BaZnSiO$_4$ in P6$_3$ by r²SCAN → energy above hull 10 meV/atom, cohesive energy 5.59 eV/atom, density 4.70 g/cm³